Calculated properties

SrCa2 [I4/mmm, No. 139] | DFT-r2SCAN | formation energy 0.0 eV/atom
CsSrYCl6 [P312, No. 149] | r²SCAN+rVV10 | electron density of states mass 8.2 m_e | effective density of conduction states at 300 K 5.9e+20 per cm³ | distance to the next conduction band 0.00 eV | hole mass 12 m_e | hole density of states mass 11 m_e | effective density of valence states at 300 K 9.1e+20 per cm³
Mg2Pt2Zn [Immm, No. 71] | DFT-r2SCAN | bulk modulus 115 GPa
PtZn2Ge [P63/mmc] | DFT-r2SCAN | states at Fermi level with spin-orbit coupling 0.19 per eV per atom
Cs2TlGaCl6 [Fm-3m, No. 225] | r²SCAN+rVV10 | mean Bader charge (Cs) 0.89 e | mean Bader charge (Tl) 0.76 e | mean Bader charge (Ga) 1.68 e | mean Bader charge (Cl) -0.70 e
CrSnO(BO3) [Pnma, No. 62] | r²SCAN+U | formation energy -2.3 eV/atom
half-Heusler ZrCoSb [F-43m, No. 216] | DFT-r2SCAN | volume 19 Å³/atom
ScAlF6 [R-3, No. 148] | DFT-r2SCAN | shear modulus 38.6 GPa | Young's modulus 71.7 GPa | Poisson ratio -0.07 | density 2.96 g/cm³ | hydrostatic bulk modulus 15.4 GPa | universal anisotropy index 3.5
BiZn2SbO6 [R3] | DFT-r2SCAN | mean electron effective mass 0.41 m_e
La3BC2Br2 [Pnma, No. 62] | DFT-r2SCAN | mean interband ε2 from 800 to 2500 nm 15
Sr2Ni2Zn3 [C2/m, No. 12] | DFT-r2SCAN | formation energy -0.2 eV/atom
SrMnSi4O10 [P4/ncc, No. 130] | r²SCAN+U | electron mass (in the ab plane) 0.73 m_e | electron mass (along c) 0.63 m_e